DFT results

r2SCAN run on Sm-type Ho finished: 5d-projected local density of states at the Fermi level per eV per holmium atom = 0.66
r2SCAN+rVV10 run on Ba2CuHfSe5 in No. 36 finished: mean atomic volume = 27.0 Å3/atom
r2SCAN run on FeLi4O12Po2Sb in No. 1 finished: principal EFG component V_zz at the Fe site = 3.29 ×10²¹ V/m², η of the EFG at Fe = 0.21, principal EFG component V_zz at the Sb site = -3.63 ×10²¹ V/m², η of the EFG at Sb = 0.05, modulus of the antimony nuclear quadrupole coupling e²Qq/h = 47.7 MHz, highest ν_NQR(Sb) = 14.3 MHz
r2SCAN+rVV10 shifted to the HSE06 gap run on C12H9Br2NO2S in P-1 finished: RI (long-wavelength limit) = 1.82, ε_inf = 3.31, refractive index n (λ = 589 nm) = 1.87, long-wavelength birefringence = 0.265, birefringence value (Δn) at λ = 589 nm = 0.289, Abbe coefficient = 23
r2SCAN run on AlCo2Fe in No. 123 finished: principal EFG component V_zz at the Al site = -0.44 ×10²¹ V/m², η of the EFG at Al = 0.00, modulus of the aluminum nuclear quadrupole coupling e²Qq/h = 1.56 MHz, highest ν_NQR(Al) = 0.469 MHz
r2SCAN run on Au6SiSn2Sr3 in No. 164 finished: heat of formation = -0.57 eV/atom
r2SCAN run on As2BaCaCu2 in No. 164 finished: ρλ along the worst axis = 484 ×10⁻¹⁶ Ω m²
r2SCAN + spin-orbit coupling run on AcAsBaTe in No. 160 finished: valence-band split-off energy = 0.50 eV, energy separation of the spin-split valence bands = 0.00 meV, spin-splitting energy ΔE (CB) = 7 meV, k-linear conduction-band spin-splitting coefficient = 0.32 eV Å